First-principles data

Formula	Symmetry	System	Functional	Remark	Result
La3AlC	Pm-3m	(110) surface, ending in half a plane of La over LaAlC	r²SCAN	-	azimuthally averaged tensile surface stress 1.2 N/m
dicalcium stannate	Pbam, orthorhombic	Sn$_{i}$ defect	DD-RSH-CAM	further charges may be stable	trap level E$_{t}$ − E$_{v}$ (+/0) 4.52 eV; trap depth E$_{c}$ − E$_{t}$ (+/0) 1.44 eV; trap level E$_{t}$ − E$_{v}$ (0/2−) 4.81 eV; trap depth E$_{c}$ − E$_{t}$ (0/2−) 1.14 eV
tetragonal niobium oxide phosphate(0 0 1)	-	top layer O (out of NbO), then Nb (out of NbO) and 4 O, from the bulk band edges	r²SCAN	-	electron affinity χ 5.49 eV
Heusler Co$_{2}$FeGe(1 0 0)	-	top layer half a plane of FeGe, then 2 Co	r²SCAN	-	surface energy σ 2.50 J m-2
Sr3Ga3Ge2SbO14	P321	neutral O vacancy, site 2d at 1/3 2/3 0.81, O-rich	r²SCAN	-	defect formation enthalpy ΔH$_{f}$ 3.50 eV
Pb6O4(BO3)(NO3)	Pmmn	(010) surface, ending in Pb over Pb and 2 O, from the bulk band edges	r²SCAN+rVV10	-	electron affinity χ 2.55 eV
perovskite ScVO$_{3}$	-	-	r²SCAN+U	-	ΔH$_{f}$ -3.20 eV per atom
Cu$_{2}$MgSiSe$_{2}$S$_{2}$	Fmm2, orthorhombic	V$_{S}$ defect	r²SCAN with HSE06 band edges	-	trap level E$_{t}$ − E$_{v}$ (2+/0) 0.61 eV; trap depth E$_{c}$ − E$_{t}$ (2+/0) 1.79 eV; trap level E$_{t}$ − E$_{v}$ (0/−) 1.82 eV; trap depth E$_{c}$ − E$_{t}$ (0/−) 0.59 eV; trap level E$_{t}$ − E$_{v}$ (−/2−) 2.08 eV; trap depth E$_{c}$ − E$_{t}$ (−/2−) 0.32 eV